Simulation summary

According to r2SCAN+SOC, Al3InSc12 (P4/mmm) has an electronic density of states near the Fermi level (within about 0.4 eV) of 1.313 states/eV per atom. According to hybrid DFT (HSE06), a Co dopant on an In site (site 1 of 2) in c-In2O3 (1 out of 16) (remark: doubtful: a hybrid seldom loses a moment, so this one has probably kept a false state from its start) has a theoretical largest spacing between adjacent energy levels near the Fermi level of 2.728 eV, a theoretical energy separation between the highest filled and lowest empty states of 2.728 eV, a net spin magnetization integrated over the cell of 0.000 Bohr magnetons and a maximum atom-resolved spin moment of 0.000 Bohr magnetons. As measured, undoped In2O3 (cubic, Ia-3) has a band gap of 2.6 eV (indirect, forbidden). At the rVV10 level, a Mg dopant on an In site in InYb3C (Pm-3m) (1 out of 8) (remark: doubtful) shows an electronic density of states near the Fermi level (within about 0.4 eV) of 1.218 states/eV per atom. At the DFT (PBEsol) level, Co substituting for Rh (5-fold site) in La2Rh3ZnSi4 (P-4m2) (1 in 12) shows a substitution energy E_sub of 0.6 eV. According to PET-OMat-S (machine-learned potential), the NiRhY4(0 0 1) surface (C2/c) (film thickness 10.1 Å) has a surface energy per unit area of 0.9 J/m^2. At the MACE-MPA-0 (machine-learned potential) level, Bi substituting for Ge (next to 3 Hf and 6 Ru) in HfRuGe (Cc) (1 in 12) shows a substitution energy E_sub of 2.0 eV. At the DFT (r2SCAN) level, a S dopant on a Te site in ZnY6Te2 (P-62m) (1 out of 6) shows an electronic density of states near the Fermi level (within about 0.4 eV) of 1.151 states/eV per atom. At the DFT (PBEsol) level, RhKCs2Cl6 (Fm-3m) shows an orientationally averaged effective hole mass (harmonic average) of 3.566 m0, a G_Hill of 10.17 GPa, a VRH-averaged elastic modulus E of 26.32 GPa, a C11 of 48.94 GPa and a C12 of 7.54 GPa.